- AuGaSe2 (I-42m), (101) surface, 15.4 Å film: WC valence band maximum below the vacuum level 5.8 eV
- ordered Mg₀.₂₅Cd₀.₅Hg₀.₂₅Te, (11-20) surface slab, about 9 Å thick, with S for the outermost Te: DFT-HSE06 valence band maximum below the vacuum level 5.9 eV
- β-SrCN2 (R-3m), (11-20) surface, 7.9 Å film: DFT-HSE06 valence band maximum below the vacuum level 4.8 eV
- ordered Sr₀.₅Ca₀.₅O₂ (C2/m, no. 12), (010) facet, 4.7 Å film: DFT-PBEsol valence band maximum below the vacuum level 3.7 eV
- BaO₃Sn₂ (Imma, no. 74), (001) facet, 15.4 Å film: HSE12 valence band maximum below the vacuum level 4.8 eV
- wurtzite-derived Mg₂N₃Sb, (100) facet, 15.4 Å film: DFT-r2SCAN valence band maximum below the vacuum level 5.1 eV
- PbAt2 (P63mc), sheet, 2 layers: DFT-HSE06 valence band maximum below the vacuum level 6.2 eV
- zirconium diiodide, point defect Br_I (site 1 of 2) in a sheet, 1 in 24: DFT-r2SCAN valence band maximum below the vacuum level 4.3 eV
- 4H-Ge (P63/mmc), (10-11) surface, 7.6 Å film, hydrogen-capped: DFT-r2SCAN valence band maximum below the vacuum level 4.7 eV
- InGa2Te3 (Cm), sheet, 1 layer: rVV10 valence band maximum below the vacuum level 5.2 eV
- Bi₂CdSn (I-42d, no. 122), (110) facet, 4.7 Å film: r2SCAN+SOC valence band maximum below the vacuum level 4.5 eV
- Al₂BP₃, (100) surface slab, about 7 Å thick (on the ordered crystal's own axes), with Sb for the outermost P: DFT (LDA) valence band maximum below the vacuum level 5.1 eV